{"compound": "rhombohedral lanthanum aluminum oxide", "space_group": "R-3c", "system": "V_O, ground-state structure at each charge state q", "method": "DD-r²SCAN", "remark": "rough, as the host's stress is far from linear; not checked against measurements", "dε(+2/+1)/dP, referenced to the VBM [meV/GPa]": -5, "pressure coefficient of the (+2/+1) transition level relative to the conduction band, as depth below the CBM [meV/GPa]": -3}
{"compound": "α-quartz silicon dioxide", "system": "nearest-neighbor V_O–Mg_Si pair, ground-state structure at each charge state q", "method": "HSE06", "remark": "energies and stresses disagree on it; its two charges lie on unlike sites or axes; not checked against measurements", "dε(0/-1)/dP, referenced to the VBM [meV/GPa]": 71, "pressure coefficient of the (0/-1) transition level relative to the conduction band, as depth below the CBM [meV/GPa]": 35}
{"compound": "HfO2", "space_group": "Pca21", "system": "C on O's site next to Mg on Hf's site, in its lowest form at each charge", "method": "HSE06", "remark": "an unsure charge correction; its two charges lie on unlike sites or axes; not checked against measurements", "dε(+4/+2)/dP, referenced to the VBM [meV/GPa]": -8, "pressure coefficient of the (+4/+2) transition level relative to the conduction band, as depth below the CBM [meV/GPa]": 17}
{"compound": "bixbyite indium sesquioxide", "space_group": "Ia-3", "system": "Re_In, ground-state structure at each charge state q", "method": "HSE06", "remark": "an unsure charge correction; not checked against measurements", "dε(+3/+2)/dP, referenced to the VBM [meV/GPa]": -29, "pressure coefficient of the (+3/+2) transition level relative to the conduction band, as depth below the CBM [meV/GPa]": 66}